Calculated properties

## CdTi(PO4)2 (C2/m)
DFT-r2SCAN results
field gradient Vzz (Cd): -16.3 ×10²¹ V/m²
field gradient's asymmetry (Cd): 0.51
field gradient Vzz (Ti): -5.63 ×10²¹ V/m²
field gradient's asymmetry (Ti): 0.19
quadrupole coupling size (Ti): 33.6 MHz
highest NQR line (Ti): 7.18 MHz

## MgZnTe2 (R3m)
r2SCAN+rVV10 results
electron effective mass: 0.15 m_e

## Tl2CeBiSe4 (P2/m)
r2SCAN+rVV10 results
hole mass (along b): 26 m_e

## C20H28CuN10O8 (P-1)
r2SCAN+rVV10 results
electrons per atom (filled shells, Cu 3d): 9.3
band centre from the valence band top (filled shells, Cu 3d): -2.12 eV
electrons per atom (filled shells, C 2p): 2.7
band centre from the valence band top (filled shells, C 2p): -5.63 eV
electrons per atom (filled shells, O 2p): 4.5
band centre from the valence band top (filled shells, O 2p): -3.49 eV